{"compound": "amorphous SiO2 with 4.1 OH per nm²", "system": "reaction O-H* + HfCp(NMe2)3 → O-Hf(C5H5)(NMe2)2* + HNMe2 (HfCp(NMe2)3 = (cyclopentadienyl)tris(dimethylamido)hafnium) at a full inhibitor layer of butylphosphonic acid (bound by BuPO3H2 + OH* → PC4H10O3* + H2O; 3.4 per nm²), less one molecule per cell,, 1.45 nm² cell, gas at 10 Pa", "method": "transition-state theory on HSE06-D3(BJ)//r2SCAN+rVV10", "remark": "not checked against measurements; a spectator ligand has slipped on or left its metal; one patch of a glass that a learned potential made; the slab has a lower form; with estimated vibrations", "log10 of net reaction events per site per second at 150 °C, disregarding competing reactions": -9.1, "log10 of net reaction events per site per second at 250 °C, disregarding competing reactions": -8.3, "log10 of net reaction events per site per second at 350 °C, disregarding competing reactions": -7.8}
{"compound": "amorphous Si3N4 surface with 4.3 NH2 nm⁻² and 4.3 NH nm⁻²", "system": "reaction N-[C4H8O]* + Hf(OtBu)4 → N-Hf(OtBu)3* + [C4H8O]OtBu* (Hf(OtBu)4 = tetrakis(tert-butoxo)hafnium) at a full inhibitor layer of butanal (bound by butanal → C4H8O*; 0.9 per nm²), 1.16 nm² slab cell, gas phase at 10 Pa", "method": "transition-state theory on HSE06-D3(BJ)//r2SCAN+rVV10", "remark": "not checked against measurements; a higher saddle may lie on the way; an unconfirmed saddle; crowded by its periodic images; its edge-sharing tetrahedra may be unusually reactive; one patch of a glass that a learned potential made; the product can fall back, so it assumes a further step that takes 1 s; the slab has a lower form; with estimated vibrations", "log10 of net reaction events per site per second at 150 °C, disregarding competing reactions": -25.0, "log10 of net reaction events per site per second at 250 °C, disregarding competing reactions": -22.1, "log10 of net reaction events per site per second at 350 °C, disregarding competing reactions": -21.7}
{"compound": "pristine Ru(0001)", "system": "reaction Ru(dmbd)(CO)3 → C9H9O3Ru* + H* (by C-H scission; Ru(dmbd)(CO)3 = tricarbonyl(2,3-dimethylbutadiene)ruthenium) at a full inhibitor layer of acetylacetone (enol) (bound by Hacac → C5H7O2* + ½ H2; 2.5 per nm²), less one molecule per cell,, 1.57 nm² slab cell, gas phase at 10 Pa", "method": "transition-state theory on r2SCAN+rVV10", "remark": "not checked against measurements; assumes that the H is carried off; the inhibitors move aside, over an unknown barrier; with estimated vibrations", "log10 of net reaction events per site per second at 150 °C, disregarding competing reactions": 4.0, "log10 of net reaction events per site per second at 250 °C, disregarding competing reactions": 3.1, "log10 of net reaction events per site per second at 350 °C, disregarding competing reactions": 2.2}
{"compound": "amorphous HfO2 with 6.7 OH per 100 Å² of surface", "system": "reaction Ru(tmm)(CO)3 → Ru(tmm)(CO)2* + CO (Ru(tmm)(CO)3 = tricarbonyl(trimethylenemethane)ruthenium) at a full inhibitor layer of trimethoxy(propyl)silane (bound by Si(nPr)(OMe)3 + H* → SiC5H13O2* + CH4O; 2.5 per nm²), less one molecule per cell,, 1.19 nm² slab cell, gas phase at 10 Pa", "method": "transition-state theory on optB88-vdW//r2SCAN+rVV10", "remark": "not checked against measurements; one patch of a glass that a learned potential made; with estimated vibrations", "log10 of net reaction events per site per second at 150 °C, disregarding competing reactions": -14.7, "log10 of net reaction events per site per second at 250 °C, disregarding competing reactions": -12.0, "log10 of net reaction events per site per second at 350 °C, disregarding competing reactions": -10.1}
{"compound": "hydroxylated monoclinic ZrO2(-111), with 4.5 bridging OH per nm², carrying the product of O-H* + Ru(EtCp)2 → O-Ru(EtCp)* + EtCpH", "system": "reaction Ru(EtCp)* + H2 → RuH* + EtCpH, 1.33 nm² slab cell, gas phase at 10 Pa", "method": "transition-state theory on HSE06-D3(BJ)//r2SCAN+rVV10", "remark": "not checked against measurements; a lower path may exist; the precursor's own reaction is doubtful; the product can fall back, so it assumes a further step that takes 1 s", "log10 of net reaction events per site per second at 150 °C, disregarding competing reactions": -12.5, "log10 of net reaction events per site per second at 250 °C, disregarding competing reactions": -10.5, "log10 of net reaction events per site per second at 350 °C, disregarding competing reactions": -10.5, "log10 of net reaction events per site per second at 450 °C, disregarding competing reactions": -10.3}
{"compound": "pristine W(110)", "system": "reaction HfCl4 → HfCl3* + Cl* at a full inhibitor layer of trichloro(propyl)silane (bound by Si(nPr)Cl3 → SiC3H7* + 3 Cl*; 1.3 per nm²), less one molecule per cell,, 1.48 nm² slab cell, gas phase at 10 Pa", "method": "transition-state theory on rev-vdW-DF2//r2SCAN+rVV10", "remark": "not checked against measurements; the product can fall back, so it assumes a further step that takes 1 s; with estimated vibrations", "log10 of net reaction events per site per second at 150 °C, disregarding competing reactions": 0.4, "log10 of net reaction events per site per second at 250 °C, disregarding competing reactions": 0.4, "log10 of net reaction events per site per second at 350 °C, disregarding competing reactions": 0.5}
{"compound": "amorphous Al2O3 with 7.2 OH per 100 Å² of surface", "system": "reaction O-H* + SiCl4 → O-SiCl3* + HCl, 1.11 nm² slab cell, gas phase at 10 Pa", "method": "transition-state theory on r2SCAN+rVV10", "remark": "this method missed its lab check on sticking probabilities; a higher saddle may lie on the way; includes a surface proton's move; one patch of a glass that a learned potential made; other bonds change too; the slab has a lower form", "log10 of net reaction events per site per second at 150 °C, disregarding competing reactions": 4.3, "log10 of net reaction events per site per second at 250 °C, disregarding competing reactions": 4.2, "log10 of net reaction events per site per second at 350 °C, disregarding competing reactions": 4.1, "log10 of net reaction events per site per second at 450 °C, disregarding competing reactions": 3.8}